Relaxed structures from a DFT study of a Si vacancy near the interface of nitrided SiO2 on the polar faces of 4H-SiC

They can include metastable forms and reference structures, such as a clean host or a free molecule. Learned potentials proposed many of the starting structures, and made any amorphous part.

A periodic cell (C83H3N13O62Si121, net moment 2 μB), relaxed in HSE06:
282
Lattice="11.0972 0 0 -0.4268 11.089 0 -0.4669 -0.38 26.8402" pbc="T T T"
C 7.989 0.704 0.554
C 2.028 2.064 0.729
C 3.286 7.295 0.702
C 0.203 7.949 0.69
C 10.128 2.943 0.815
C 6.335 6.523 0.763
N 5.005 1.381 0.942
C 1.213 5.063 0.88
N 8.372 8.79 0.906
N 5.404 9.57 0.887
N 10.543 10.973 0.914
N 7.092 3.613 0.987
N 4.192 4.288 0.992
N 9.245 5.829 1.024
N 2.449 10.253 0.959
Si 9.729 1.137 1.323
Si 5.024 7.859 1.302
Si 1.99 8.553 1.345
Si 10.044 9.291 1.309
Si 7.102 10.011 1.27
Si 1.576 0.327 1.373
Si 6.68 1.906 1.362
Si 3.759 2.593 1.379
Si 0.764 3.336 1.439
Si 8.772 4.141 1.446
Si 5.84 4.783 1.45
Si 2.944 5.521 1.439
Si 8.043 7.081 1.418
Si 4.137 10.762 1.38
Si -0.163 6.254 1.479
C 9.68 1.137 3.223
C 6.709 1.86 3.249
C 4.99 7.778 3.213
C 1.989 8.5 3.239
C 10.123 9.242 3.219
C 7.126 10.033 3.195
C 1.576 0.382 3.258
C 3.711 2.596 3.27
C 0.744 3.338 3.303
C 8.827 4.093 3.308
C 5.853 4.835 3.312
C 2.88 5.57 3.304
C -0.123 6.292 3.326
C 7.974 7.062 3.289
C 4.14 10.737 3.263
Si 6.275 0.145 3.886
Si 3.284 0.873 3.897
Si 0.297 1.608 3.889
Si 8.403 2.358 3.894
Si 5.427 3.095 3.902
Si 2.452 3.835 3.918
Si 10.542 4.566 3.925
Si 7.553 5.334 3.93
Si 4.58 6.068 3.916
Si 1.587 6.79 3.915
Si 9.685 7.541 3.91
Si 6.695 8.303 3.871
Si 3.706 9.01 3.873
Si 0.719 9.742 3.878
Si 8.834 10.49 3.852
C 6.275 0.143 5.784
C 3.287 0.877 5.788
C 0.296 1.611 5.777
C 8.406 2.357 5.782
C 5.435 3.1 5.785
C 2.445 3.839 5.798
C 10.541 4.576 5.799
C 7.552 5.33 5.808
C 4.575 6.069 5.802
C 1.583 6.792 5.801
C 9.682 7.537 5.792
C 6.69 8.288 5.777
C 3.707 9.008 5.778
C 0.723 9.739 5.773
C 8.831 10.483 5.754
Si 1.577 0.374 6.392
Si 9.682 1.117 6.384
Si 6.704 1.865 6.417
Si 3.733 2.606 6.397
Si 0.728 3.344 6.395
Si 8.828 4.089 6.405
Si 5.848 4.829 6.424
Si 2.871 5.566 6.42
Si -0.134 6.307 6.41
Si 7.973 7.055 6.42
Si 4.989 7.79 6.424
Si 2.002 8.514 6.418
Si 10.111 9.256 6.402
Si 7.125 10.004 6.41
Si 4.141 10.735 6.409
C 1.578 0.37 8.283
C 9.681 1.114 8.255
C 6.703 1.868 8.307
C 3.745 2.61 8.265
C 0.724 3.348 8.267
C 8.822 4.094 8.277
C 5.842 4.828 8.313
C 2.872 5.565 8.301
C -0.139 6.312 8.287
C 7.974 7.051 8.313
C 4.985 7.786 8.317
C 1.997 8.512 8.309
C 10.113 9.255 8.285
C 7.123 10.001 8.306
C 4.139 10.736 8.301
Si 2.037 2.099 8.835
Si -0.134 -0.108 8.9
Si 7.986 0.637 8.932
Si 4.992 1.372 8.936
Si 10.091 2.842 8.854
Si 7.126 3.598 8.933
Si 4.139 4.327 8.95
Si 1.156 5.097 8.89
Si 9.261 5.811 8.929
Si 6.265 6.553 8.945
Si 0.286 8.027 8.944
Si 8.41 8.778 8.939
Si 2.429 10.238 8.933
Si 3.278 7.286 8.959
Si 5.413 9.505 8.952
C 2.11 2.275 10.636
C 10.082 2.846 10.706
C 10.372 10.933 10.744
C 7.984 0.646 10.832
C 4.994 1.375 10.839
C 7.134 3.605 10.828
C 1.151 5.119 10.758
C 9.262 5.807 10.83
C 6.266 6.553 10.841
C 8.406 8.776 10.837
C 2.539 10.114 10.795
C 4.149 4.333 10.863
C 3.269 7.273 10.868
C 0.27 8.017 10.856
C 5.411 9.497 10.857
Si 0.718 3.342 11.15
Si 9.715 1.166 11.443
Si 6.699 1.883 11.443
Si 8.86 4.071 11.43
Si 7.981 7.049 11.436
Si 3.712 2.595 11.485
Si 5.862 4.83 11.477
Si 2.836 5.538 11.491
Si -0.133 6.283 11.486
Si 4.976 7.761 11.496
Si 1.958 8.493 11.507
Si 10.121 9.269 11.488
Si 7.123 10.01 11.457
Si 4.137 10.754 11.492
C 0.743 3.292 12.877
C 9.733 1.175 13.333
C 6.684 1.89 13.314
C 8.901 4.053 13.347
C 7.994 7.061 13.301
C 7.111 10.016 13.345
C 3.68 2.605 13.4
C 5.901 4.836 13.389
C 2.819 5.503 13.426
C -0.135 6.25 13.435
C 4.961 7.728 13.418
C 1.953 8.492 13.39
C 10.118 9.313 13.398
C 4.121 10.724 13.386
Si 8.412 2.361 13.92
Si 2.206 3.739 13.892
Si -0.377 4.384 13.885
Si 7.66 5.332 13.918
Si 3.672 8.983 13.944
Si 8.811 10.557 13.943
Si 6.261 0.169 13.959
C 1.564 0.435 13.985
Si 0.339 1.846 13.955
Si 5.427 3.134 13.998
Si 9.673 7.578 13.963
Si 6.695 8.268 13.968
Si 3.352 0.902 14.109
Si 4.547 5.964 14.052
Si 1.556 6.723 14.089
Si 0.703 9.719 14.145
C 0.714 3.353 15.19
H 6.712 8.263 15.448
O 7.948 5.442 15.533
O 8.424 2.196 15.559
O 3.471 8.914 15.566
O 8.589 10.741 15.58
N 6.35 0.424 15.7
O 3.724 0.997 15.711
O 4.548 5.676 15.692
N 9.505 7.753 15.678
N 5.425 3.127 15.759
N 1.622 6.752 15.872
N 0.731 9.358 15.873
Si 7.97 0.761 16.192
Si 5.143 1.498 16.33
H 0.692 3.344 16.277
Si 2.133 8.383 16.313
Si 8.984 6.297 16.431
Si 5.021 4.506 16.736
O 10.347 5.414 16.706
Si -0.628 8.728 16.735
Si 0.601 6.215 17.19
O 6.116 5.19 17.724
O 7.961 0.877 17.77
O 3.927 3.926 17.828
O 8.228 6.755 17.752
O 0.013 7.631 17.754
O 2.604 8.35 17.834
O 5.008 1.563 17.947
O 9.767 9.656 17.857
Si 6.882 6.353 18.533
O 1.151 5.618 18.619
O 5.978 7.686 18.695
O 0.298 0.634 18.812
Si 4.024 2.591 18.756
O 2.559 1.938 18.919
Si 10.022 10.466 19.227
Si 7.639 0.389 19.267
O 6.047 10.344 19.303
O 2.071 10.381 19.346
Si 2.48 8.82 19.358
Si 1.746 0.712 19.539
Si 5.55 8.849 19.736
O 9.016 -0.235 19.79
O 7.442 5.815 19.941
Si 0.684 6.355 20.031
O 3.961 8.777 19.987
O 7.412 1.728 20.135
O 10.145 6.202 20.132
O 1.443 7.809 20.097
O 4.595 2.821 20.24
O -0.368 9.821 20.573
Si 8.806 5.509 20.757
O 8.921 3.882 20.854
O 1.452 0.861 21.139
O 6.237 8.474 21.139
Si 7.912 2.704 21.336
O 1.187 5.644 21.403
Si 5.121 2.623 21.75
Si 0.226 10.699 21.825
O 6.543 3.386 21.891
O 5.433 1.083 22.167
O 8.57 6.109 22.228
O 7.641 10.412 22.171
O 8.634 1.839 22.5
Si 6.629 9.21 22.503
O 10.547 0.099 22.761
O 3.994 3.127 22.773
O 1.268 9.937 22.803
Si 8.988 0.341 23.005
Si 1.289 5.776 23.005
O 5.342 9.824 23.252
O 7.343 8.149 23.439
Si 5.295 0.243 23.542
O 1.838 4.371 23.55
Si 7.732 6.598 23.497
O 2.332 6.919 23.457
O 6.398 5.702 23.686
O -0.097 6.114 23.751
O 3.739 0.216 23.891
Si 3.188 3.669 24.05
Si 2.041 10.369 24.165
O 8.641 0.025 24.572
O 4.579 7.322 24.676
O 6.157 0.869 24.782
O 4.196 4.691 24.792
Si 5.29 5.873 24.837
O 8.64 6.535 24.811
Si 2.985 7.528 24.794
O 2.555 9.058 24.929
O 1.517 0.147 25.133
O 2.651 2.545 25.081
Si 10.125 6.051 25.109
O -0.046 2.173 25.229
O 8.28 2.369 25.363
Si 7.615 0.867 25.519
O 9.979 4.474 25.487
Si 1.43 1.663 25.694
Si 9.739 2.916 25.84
O 2.544 6.721 26.138
O -0.297 7.144 26.138
O 6.105 5.892 26.223
H 0.787 4.688 26.631

A periodic cell (C83H3N13O62Si121, charge -1, net moment 3 μB), relaxed in HSE06:
282
Lattice="11.0972 0 0 -0.4268 11.089 0 -0.4669 -0.38 26.8402" pbc="T T T"
C 7.99 0.705 0.555
C 2.03 2.065 0.729
C 3.288 7.296 0.705
C 0.205 7.95 0.692
C 10.13 2.944 0.816
C 6.335 6.525 0.766
N 5.006 1.381 0.941
C 1.214 5.064 0.88
N 8.373 8.791 0.906
N 5.405 9.57 0.887
N 10.544 10.974 0.913
N 7.094 3.614 0.986
N 4.194 4.29 0.99
N 9.246 5.83 1.024
N 2.45 10.253 0.957
Si 9.73 1.137 1.328
Si 5.025 7.86 1.31
Si 1.992 8.554 1.35
Si 10.045 9.292 1.315
Si 7.103 10.01 1.277
Si 1.577 0.327 1.378
Si 6.681 1.907 1.367
Si 3.761 2.594 1.385
Si 0.765 3.337 1.444
Si 2.946 5.522 1.444
Si 8.045 7.082 1.424
Si 4.139 10.762 1.385
Si 8.773 4.142 1.452
Si 5.841 4.783 1.455
Si -0.162 6.255 1.484
C 9.682 1.138 3.223
C 4.991 7.779 3.216
C 1.991 8.501 3.239
C 10.124 9.243 3.22
C 7.128 10.034 3.197
C 1.577 0.383 3.258
C 6.71 1.86 3.25
C 3.713 2.596 3.27
C 0.745 3.339 3.303
C 8.828 4.094 3.31
C 5.854 4.836 3.314
C 2.882 5.57 3.305
C -0.121 6.294 3.328
C 7.976 7.063 3.292
C 4.142 10.738 3.263
Si 6.276 0.146 3.893
Si 3.286 0.874 3.904
Si 0.299 1.609 3.895
Si 8.405 2.358 3.901
Si 5.428 3.095 3.909
Si 2.453 3.835 3.925
Si 10.544 4.567 3.933
Si 7.554 5.335 3.937
Si 4.581 6.069 3.923
Si 1.589 6.791 3.922
Si 9.687 7.543 3.919
Si 6.697 8.304 3.879
Si 3.708 9.011 3.881
Si 0.721 9.743 3.885
Si 8.836 10.491 3.859
C 6.276 0.143 5.786
C 3.29 0.878 5.786
C 0.298 1.611 5.776
C 8.408 2.357 5.785
C 5.436 3.1 5.788
C 2.446 3.839 5.799
C 10.543 4.576 5.802
C 7.553 5.332 5.811
C 4.577 6.069 5.804
C 1.585 6.793 5.803
C 9.684 7.54 5.796
C 6.691 8.289 5.78
C 3.708 9.009 5.78
C 0.725 9.739 5.772
C 8.834 10.484 5.757
Si 1.58 0.373 6.401
Si 9.687 1.117 6.396
Si 6.706 1.865 6.426
Si 3.732 2.604 6.409
Si 0.73 3.342 6.406
Si 8.829 4.09 6.413
Si 5.848 4.829 6.433
Si 2.872 5.566 6.429
Si -0.131 6.308 6.419
Si 7.976 7.057 6.43
Si 4.99 7.792 6.433
Si 2.003 8.516 6.43
Si 10.116 9.26 6.415
Si 7.128 10.005 6.42
Si 4.141 10.736 6.421
C 1.583 0.369 8.272
C 9.686 1.115 8.26
C 6.704 1.868 8.31
C 3.743 2.608 8.269
C 0.725 3.346 8.269
C 8.822 4.096 8.28
C 5.842 4.828 8.316
C 2.873 5.565 8.304
C -0.137 6.313 8.291
C 7.976 7.054 8.316
C 4.986 7.787 8.319
C 1.999 8.514 8.312
C 10.118 9.261 8.292
C 7.126 10.002 8.309
C 4.139 10.736 8.303
Si -0.118 -0.099 8.933
Si 7.991 0.638 8.942
Si 4.991 1.37 8.943
Si 2.034 2.089 8.86
Si 10.092 2.841 8.862
Si 7.127 3.598 8.939
Si 1.157 5.093 8.898
Si 9.263 5.812 8.935
Si 8.417 8.783 8.95
Si 4.137 4.322 8.959
Si 6.267 6.555 8.952
Si 3.277 7.288 8.969
Si 0.29 8.031 8.953
Si 5.413 9.508 8.961
Si 2.425 10.242 8.965
C 2.088 2.233 10.652
C 10.077 2.849 10.708
C 10.85 -0.13 10.763
C 7.983 0.65 10.835
C 4.991 1.372 10.839
C 7.133 3.605 10.83
C 1.149 5.115 10.76
C 9.263 5.808 10.832
C 6.269 6.552 10.843
C 8.417 8.778 10.841
C 2.521 10.132 10.804
C 4.15 4.325 10.867
C 3.271 7.264 10.873
C 0.275 8.019 10.858
C 5.42 9.497 10.861
Si 0.725 3.323 11.147
Si 9.733 1.153 11.433
Si 6.694 1.879 11.44
Si 8.861 4.071 11.43
Si 7.985 7.055 11.435
Si 3.688 2.581 11.474
Si 5.859 4.829 11.476
Si 2.838 5.534 11.488
Si -0.128 6.287 11.483
Si 4.976 7.763 11.492
Si 1.969 8.517 11.493
Si 10.14 9.3 11.478
Si 7.128 10.011 11.454
Si 4.114 10.743 11.477
C 0.736 3.307 12.875
C 9.73 1.179 13.33
C 6.681 1.892 13.313
C 8.899 4.057 13.348
C 7.994 7.063 13.302
C 7.113 10.019 13.344
C 3.678 2.608 13.395
C 5.9 4.837 13.389
C 2.819 5.503 13.426
C -0.136 6.255 13.435
C 4.962 7.729 13.417
C 1.955 8.493 13.388
C 10.117 9.315 13.396
C 4.122 10.723 13.38
Si 6.257 0.168 13.949
C 1.562 0.438 13.946
Si 0.345 1.844 13.934
Si 8.412 2.362 13.913
Si 2.203 3.739 13.887
Si -0.376 4.388 13.883
Si 7.658 5.334 13.914
Si 3.672 8.987 13.937
Si 8.815 10.562 13.936
Si 5.419 3.133 13.988
Si 4.546 5.967 14.047
Si 9.675 7.586 13.954
Si 6.696 8.272 13.963
Si 3.339 0.899 14.085
Si 1.557 6.728 14.078
Si 0.706 9.735 14.123
C 0.712 3.355 15.185
H 6.713 8.265 15.445
O 7.944 5.446 15.534
O 8.416 2.201 15.557
O 3.478 8.913 15.565
O 8.587 10.743 15.579
N 6.345 0.422 15.697
O 3.716 0.995 15.696
O 4.551 5.681 15.693
N 9.507 7.754 15.676
N 5.419 3.126 15.755
N 1.621 6.755 15.869
N 0.732 9.364 15.864
Si 7.965 0.763 16.179
Si 5.133 1.494 16.313
H 0.691 3.342 16.273
Si 2.131 8.389 16.297
Si 8.984 6.3 16.424
Si 5.019 4.505 16.725
O 10.342 5.416 16.716
Si -0.622 8.731 16.723
Si 0.6 6.222 17.18
O 6.113 5.184 17.726
O 7.96 0.877 17.763
O 3.927 3.93 17.828
O 8.227 6.755 17.751
O 0.013 7.635 17.754
O 2.598 8.362 17.826
O 4.997 1.557 17.936
O 9.77 9.655 17.854
Si 6.881 6.351 18.523
O 1.151 5.624 18.615
Si 4.023 2.59 18.744
O 5.975 7.683 18.694
O 0.293 0.639 18.814
O 2.554 1.946 18.925
Si 10.019 10.465 19.218
Si 7.639 0.389 19.254
Si 2.476 8.826 19.346
O 6.047 10.344 19.302
O 2.069 10.388 19.353
Si 1.741 0.718 19.538
Si 5.546 8.849 19.729
O 9.014 -0.235 19.787
O 7.439 5.817 19.938
Si 0.682 6.363 20.02
O 3.958 8.781 19.98
O 7.411 1.726 20.13
O 10.142 6.207 20.131
O 1.443 7.817 20.095
O 4.596 2.812 20.233
O -0.372 9.823 20.57
Si 8.803 5.511 20.749
O 8.92 3.883 20.848
O 1.444 0.867 21.139
O 6.228 8.475 21.137
Si 7.912 2.703 21.327
O 1.183 5.655 21.398
Si 5.121 2.619 21.742
Si 0.221 10.701 21.819
O 6.543 3.384 21.885
O 5.437 1.082 22.166
O 8.568 6.105 22.225
O 7.636 10.413 22.167
O 8.634 1.839 22.494
Si 6.626 9.211 22.499
O 10.543 0.096 22.761
O 3.996 3.124 22.767
O 1.266 9.942 22.799
Si 8.984 0.341 23.002
Si 1.287 5.779 22.999
O 5.343 9.825 23.255
O 7.344 8.148 23.432
Si 5.297 0.244 23.543
O 1.841 4.372 23.535
Si 7.734 6.597 23.493
O 2.329 6.922 23.457
O 6.4 5.702 23.687
O -0.096 6.112 23.752
O 3.74 0.218 23.885
Si 3.188 3.669 24.043
Si 2.04 10.373 24.161
O 8.635 0.025 24.567
O 4.578 7.324 24.663
O 6.157 0.872 24.782
O 4.195 4.693 24.783
Si 5.289 5.876 24.836
O 8.642 6.538 24.806
Si 2.985 7.53 24.792
O 2.556 9.061 24.922
O 1.518 0.151 25.127
O 2.648 2.548 25.074
Si 10.126 6.052 25.112
O -0.045 2.176 25.229
O 8.283 2.367 25.362
Si 7.615 0.867 25.523
O 9.976 4.474 25.483
Si 1.43 1.666 25.697
Si 9.74 2.916 25.845
O 2.551 6.725 26.137
O -0.296 7.145 26.138
O 6.099 5.898 26.222
H 0.789 4.69 26.632

A periodic cell (C83H3N13O62Si121, charge -1, net moment 1 μB), relaxed in HSE06:
282
Lattice="11.0972 0 0 -0.4268 11.089 0 -0.4669 -0.38 26.8402" pbc="T T T"
C 7.989 0.705 0.553
C 2.029 2.065 0.727
C 3.287 7.296 0.702
C 0.203 7.95 0.69
C 10.129 2.944 0.814
C 6.334 6.524 0.762
N 5.005 1.381 0.94
C 1.213 5.064 0.878
N 8.372 8.791 0.904
N 5.404 9.57 0.885
N 10.543 10.974 0.913
N 7.093 3.614 0.985
N 4.193 4.289 0.989
N 9.246 5.83 1.022
N 2.449 10.253 0.957
Si 9.729 1.138 1.325
Si 5.024 7.859 1.306
Si 1.991 8.554 1.346
Si 10.044 9.292 1.312
Si 7.102 10.011 1.274
Si 1.576 0.327 1.375
Si 6.681 1.907 1.364
Si 3.76 2.594 1.381
Si 0.764 3.337 1.441
Si 8.773 4.142 1.448
Si 2.945 5.522 1.441
Si 8.044 7.082 1.42
Si 4.138 10.762 1.383
Si 5.84 4.784 1.452
Si -0.163 6.255 1.48
C 9.681 1.138 3.221
C 6.71 1.861 3.248
C 4.991 7.779 3.212
C 1.99 8.501 3.237
C 10.124 9.243 3.218
C 7.127 10.034 3.194
C 1.577 0.383 3.257
C 3.712 2.596 3.269
C 0.744 3.339 3.301
C 8.827 4.094 3.307
C 5.854 4.836 3.311
C 2.881 5.57 3.303
C -0.122 6.293 3.324
C 7.975 7.063 3.288
C 4.141 10.738 3.261
Si 6.276 0.146 3.889
Si 3.285 0.874 3.901
Si 0.298 1.609 3.892
Si 8.404 2.359 3.898
Si 5.428 3.096 3.906
Si 2.453 3.836 3.921
Si 10.543 4.568 3.929
Si 7.554 5.335 3.934
Si 4.581 6.069 3.92
Si 1.588 6.79 3.918
Si 9.686 7.542 3.914
Si 6.696 8.304 3.875
Si 3.707 9.011 3.877
Si 0.72 9.743 3.882
Si 8.835 10.491 3.856
C 6.277 0.144 5.782
C 3.288 0.878 5.787
C 0.298 1.612 5.775
C 8.407 2.359 5.782
C 5.436 3.101 5.784
C 2.446 3.84 5.796
C 10.542 4.577 5.798
C 7.553 5.332 5.808
C 4.577 6.069 5.801
C 1.584 6.792 5.799
C 9.683 7.539 5.791
C 6.691 8.289 5.777
C 3.708 9.009 5.776
C 0.724 9.74 5.771
C 8.833 10.484 5.753
Si 1.579 0.374 6.399
Si 9.684 1.118 6.39
Si 6.705 1.866 6.423
Si 3.733 2.607 6.404
Si 0.729 3.345 6.401
Si 8.829 4.091 6.411
Si 5.849 4.829 6.43
Si 2.872 5.567 6.425
Si -0.132 6.309 6.416
Si 7.975 7.056 6.427
Si 4.99 7.791 6.43
Si 2.003 8.514 6.423
Si 10.113 9.258 6.409
Si 7.127 10.005 6.416
Si 4.143 10.736 6.414
C 1.581 0.37 8.283
C 9.682 1.115 8.254
C 6.703 1.869 8.307
C 3.745 2.61 8.264
C 0.725 3.349 8.264
C 8.822 4.096 8.277
C 5.843 4.828 8.313
C 2.874 5.566 8.299
C -0.138 6.315 8.287
C 7.976 7.052 8.313
C 4.987 7.787 8.316
C 1.999 8.511 8.305
C 10.115 9.257 8.286
C 7.125 10.002 8.305
C 4.143 10.737 8.297
Si 2.036 2.1 8.844
Si -0.131 -0.105 8.912
Si 7.987 0.638 8.94
Si 4.991 1.372 8.945
Si 10.092 2.843 8.86
Si 7.127 3.599 8.94
Si 1.157 5.098 8.895
Si 9.263 5.812 8.936
Si 8.413 8.78 8.948
Si 2.433 10.235 8.939
Si 4.139 4.326 8.958
Si 6.267 6.554 8.952
Si 3.279 7.287 8.967
Si 0.288 8.03 8.953
Si 5.415 9.507 8.959
C 2.106 2.281 10.638
C 10.798 -0.15 10.747
C 10.081 2.848 10.705
C 7.983 0.648 10.832
C 4.99 1.374 10.841
C 7.134 3.605 10.829
C 1.152 5.126 10.754
C 9.264 5.808 10.832
C 6.269 6.553 10.842
C 8.412 8.777 10.839
C 2.556 10.1 10.784
C 4.15 4.331 10.864
C 3.272 7.27 10.868
C 0.273 8.022 10.858
C 5.418 9.497 10.857
Si 0.718 3.347 11.158
Si 6.696 1.882 11.448
Si 8.862 4.071 11.438
Si 7.984 7.052 11.441
Si 9.719 1.165 11.452
Si 3.702 2.591 11.499
Si 5.861 4.829 11.481
Si 2.838 5.538 11.496
Si -0.13 6.287 11.494
Si 4.978 7.762 11.499
Si 1.963 8.499 11.517
Si 10.129 9.28 11.503
Si 7.127 10.011 11.462
Si 4.133 10.749 11.501
C 0.735 3.308 12.876
C 9.734 1.179 13.332
C 6.683 1.891 13.316
C 8.901 4.056 13.35
C 7.996 7.062 13.305
C 7.113 10.019 13.346
C 3.678 2.609 13.403
C 5.9 4.835 13.39
C 2.819 5.507 13.424
C -0.137 6.255 13.435
C 4.964 7.728 13.416
C 1.953 8.494 13.396
C 10.118 9.314 13.404
C 4.122 10.723 13.388
C 1.565 0.432 13.86
Si 0.393 1.811 13.925
Si 8.418 2.36 13.919
Si 2.2 3.74 13.893
Si -0.368 4.378 13.893
Si 7.659 5.331 13.918
Si 3.669 8.987 13.942
Si 8.82 10.563 13.94
Si 6.253 0.167 13.956
Si 5.415 3.13 13.993
Si 4.546 5.966 14.047
Si 9.679 7.587 13.963
Si 6.697 8.273 13.965
Si 3.284 0.884 14.088
Si 1.556 6.729 14.083
Si 0.719 9.793 14.127
C 0.718 3.36 15.184
H 6.711 8.267 15.446
O 7.938 5.443 15.537
O 8.418 2.201 15.562
O 3.48 8.897 15.567
O 8.587 10.741 15.581
N 6.349 0.421 15.7
O 3.724 0.996 15.692
O 4.552 5.678 15.692
N 9.503 7.747 15.682
N 5.425 3.125 15.758
N 1.622 6.741 15.871
N 0.732 9.345 15.868
Si 7.968 0.762 16.182
Si 5.13 1.491 16.311
H 0.707 3.361 16.273
Si 2.125 8.382 16.297
Si 8.981 6.294 16.429
Si 5.018 4.501 16.725
O 10.336 5.407 16.721
Si -0.615 8.721 16.726
Si 0.598 6.207 17.179
O 6.107 5.181 17.73
O 7.964 0.874 17.767
O 3.924 3.926 17.827
O 8.224 6.748 17.756
O 0.011 7.619 17.759
O 2.602 8.344 17.826
O 5.002 1.557 17.937
O 9.77 9.641 17.859
Si 6.877 6.347 18.526
O 1.149 5.61 18.616
Si 4.021 2.585 18.74
O 5.973 7.68 18.697
O 0.287 0.633 18.819
O 2.554 1.938 18.923
Si 10.017 10.457 19.219
Si 7.639 0.383 19.254
Si 2.475 8.816 19.342
O 6.044 10.341 19.304
O 2.062 10.377 19.346
Si 1.74 0.709 19.532
Si 5.542 8.846 19.729
O 9.012 -0.244 19.791
O 7.433 5.814 19.943
Si 0.679 6.356 20.015
O 3.954 8.779 19.984
O 7.41 1.719 20.133
O 10.14 6.201 20.133
O 1.442 7.808 20.096
O 4.592 2.811 20.232
O -0.376 9.816 20.574
Si 8.801 5.507 20.748
O 8.917 3.879 20.85
O 1.45 0.857 21.137
O 6.224 8.473 21.139
Si 7.909 2.699 21.327
O 1.18 5.648 21.396
Si 5.117 2.616 21.738
Si 0.222 10.697 21.817
O 6.54 3.378 21.886
O 5.43 1.078 22.165
O 8.568 6.1 22.227
O 7.637 10.409 22.171
O 8.632 1.837 22.496
Si 6.624 9.208 22.498
O 10.545 0.097 22.76
O 3.994 3.122 22.767
O 1.263 9.937 22.803
Si 8.985 0.34 23
Si 1.286 5.777 22.994
O 5.343 9.822 23.258
O 7.341 8.145 23.433
Si 5.295 0.242 23.541
O 1.837 4.371 23.539
Si 7.732 6.595 23.491
O 2.329 6.919 23.455
O 6.398 5.699 23.686
O -0.097 6.112 23.751
O 3.739 0.214 23.891
Si 3.187 3.667 24.04
Si 2.038 10.369 24.162
O 8.639 0.026 24.569
O 4.576 7.321 24.668
O 6.156 0.871 24.781
O 4.193 4.69 24.784
Si 5.287 5.872 24.834
O 8.64 6.536 24.807
Si 2.982 7.527 24.79
O 2.552 9.057 24.925
O 1.516 0.148 25.131
O 2.648 2.546 25.074
Si 10.125 6.052 25.108
O -0.046 2.175 25.228
O 8.28 2.369 25.362
Si 7.614 0.867 25.519
O 9.977 4.474 25.484
Si 1.43 1.664 25.694
Si 9.739 2.916 25.841
O 2.546 6.721 26.136
O -0.298 7.145 26.136
O 6.099 5.893 26.221
H 0.788 4.689 26.629
